[r2SCAN+D3(BJ)-ATM] tetragonal Ag5 Pt1 [No. 123], neutral silver vacancy (site 3 of 3), platinum-rich, 24 atoms/cell: formation energy = 1.17 eV
[r2SCAN+rVV10] orthorhombic Ru1 Ta4 W3 [No. 47], neutral nitrogen interstitial defect, 32-atom cell, chemical potentials of the pure elements: formation energy = -0.77 eV
[r2SCAN+SOC] MgGa2Al2 [I4/mmm], neutral Mg-on-Al antisite, 45-atom cell, from the pure elements (remark: doubtful: it includes the strain energy of another functional's geometry): formation energy = -0.16 eV
[optB88-vdW] hexagonal C1 Hf1 S1 Zr1 [No. 187], neutral sulfur vacancy (next to 6 Zr), 32-atom cell, chemical potentials of the pure elements (remark: doubtful: it includes the strain energy of another functional's geometry): formation energy = 4.53 eV
[DFT-LDA] hexagonal Al3 Cu1 Ni1 Pd1 Zr3 [No. 174], neutral aluminum vacancy, 27-atom cell, chemical potentials of the pure elements (remark: doubtful: it includes the strain energy of another functional's geometry): formation energy = 3.32 eV
[DFT (r2SCAN)] PtS2 [Fd-3m], neutral Pt vacancy, 24-atom cell, S-rich (remark: doubtful: the cell, or its vacuum, may be too small for this result): formation energy = 2.93 eV
[r2SCAN+D3(BJ)] cubic Au1 Cu4 Sn1 [No. 216], neutral gold vacancy, 24-atom cell, chemical potentials of the pure elements (remark: doubtful): formation energy = 0.92 eV
[DFT (r2SCAN)] orthorhombic Al3 Sn1 V12 [No. 47], neutral aluminum vacancy (site 1 of 2), 32-atom cell, chemical potentials of the pure elements: formation energy = 3.68 eV